Simulation summary

With rev-vdW-DF2, we obtain for Ta4SeS [P4mm] a density of 12.91 g/cm³, an energy above competing phases of 24 meV/atom and a states at Fermi level of 0.60 per eV per atom.
With r²SCAN, we obtain for orthorhombic SrHfO₃ [Pnma] a density of 7.64 g/cm³, an energy above competing phases of -49 meV/atom and a cohesive energy of 6.99 eV/atom. In the lab, it shows a density of 7.6 g/cm³ (orthorhombic perovskite).
With r²SCAN, we obtain for LaRh3B2 [P6/mmm] a density of 9.52 g/cm³, an energy above competing phases of 20 meV/atom, a cohesive energy of 6.16 eV/atom and a states at Fermi level of 0.48 per eV per atom.
Calculations on cobalt rhodium iridium phosphide (CoRh₃Ir₂P₃) [Imm2] with GGA-PBEsol yield a density of 11.58 g/cm³ and a states at Fermi level of 0.33 per eV per atom.
With r²SCAN, we obtain for lithium calcium hydride (LiCaH₃) [Pm3̄m] a density of 1.77 g/cm³, an energy above competing phases of 30 meV/atom and a cohesive energy of 2.69 eV/atom.
With r²SCAN, we obtain for ZrAl₄ intermetallic [Cmmm] a density of 3.91 g/cm³, an energy above competing phases of 56 meV/atom, a cohesive energy of 4.38 eV/atom and a states at Fermi level of 0.44 per eV per atom.
With GGA-PBEsol, we obtain for BaTa₂O₃(AsO₄)₂ [R3̄c] a density of 5.86 g/cm³.
With r²SCAN+U, we obtain for lanthanum cobalt aluminum oxide (La₂CoAlO₆) [R3̄] a density of 6.99 g/cm³ and an energy above competing phases of -1 meV/atom.
With r²SCAN+rVV10, we obtain for copper aluminum iodide (CuAlI₄) [I4̄] a density of 4.68 g/cm³, an energy above competing phases of -24 meV/atom and a cohesive energy of 2.86 eV/atom.
Calculations on potassium zirconium fluoride (K₂ZrF₆) [Pmn2₁] with r²SCAN yield a density of 3.16 g/cm³, an energy above competing phases of 27 meV/atom and a cohesive energy of 5.08 eV/atom. Experiment gives K2ZrF6 (monoclinic, C2/c) a density of 3.58 g/cm³.
With r²SCAN, we obtain for rubidium potassium tungsten oxide (RbKWO₄) [C2/m] a density of 4.57 g/cm³, an energy above competing phases of 7 meV/atom and a cohesive energy of 5.34 eV/atom.
Calculations on tungsten molybdenum silicide (WMoSi₃) [P4/nmm] with r²SCAN yield a density of 8.89 g/cm³, an energy above competing phases of 4 meV/atom, a cohesive energy of 5.89 eV/atom and a states at Fermi level of 0.13 per eV per atom.
With r²SCAN+rVV10, we obtain for Ag₃PS₄ [Pmn2₁] a density of 4.80 g/cm³, an energy above competing phases of -16 meV/atom and a cohesive energy of 3.42 eV/atom.
With r²SCAN, we obtain for TaNi₆Sn intermetallic [Pmm2] a density of 11.05 g/cm³, an energy above competing phases of 53 meV/atom, a cohesive energy of 5.08 eV/atom and a states at Fermi level of 0.60 per eV per atom.
Calculations on indium tin chloride (In₃SnCl₅) [Pc] with r²SCAN+rVV10 yield a density of 3.88 g/cm³, an energy above competing phases of 78 meV/atom and a cohesive energy of 3.02 eV/atom.
With r²SCAN+U, we obtain for CsVTeO₆ [P3] a density of 4.39 g/cm³ and an energy above competing phases of 54 meV/atom.